Within r²SCAN, a (2 0 1)-oriented surface of Th2Cu2Sn [P4/mbm] is found to have a work function of 3.4 eV.

Within r²SCAN, a (1 -1 2)-oriented surface of Zr6ZnO [P-1] is found to have a work function of 3.6 eV.

A (0 1 0)-oriented surface of Rh5Ge3 [Pbam] was studied in r²SCAN, where its surface energy equals 1.7 J/m2.

Within r²SCAN, a (0 1 0)-oriented surface of Sr2Ni9Ge [Cmmm] is found to have a work function of 2.7 eV.

Within r²SCAN+rVV10, BaGe3 [I4/mmm] is found to have a bulk modulus of 51 GPa.

Sc7GeS5 [Cmcm] was studied in r²SCAN, where its shear modulus equals 55 GPa and its Young's modulus equals 139 GPa.

TlY3N2 [P63/mmc] was studied in r²SCAN, where its bulk modulus equals 107 GPa.

Within r²SCAN, ScPdSi [Pnma] is found to have a magnetic moment of 0.0 μB/atom.